At the DFT-r2SCAN level, YCF in C2/m (spin-orbit: if heavy) shows a r2SCAN resistivity of a square wire of width 8 nm at 300 K, including any spin-orbit correction of 17.4 micro-ohm cm.